Simulation summary

Si2I in No. 166 was studied in rev-vdW-DF2, where its volume per atom equals 27 Å³ per atom.
Within HSE06, CsMgSbBr6 in P312 (at 1.5 GPa) (remark: without LO-TO splitting) is found to have a maximum zone-center phonon frequency (no LO-TO splitting) of 258 cm^-1.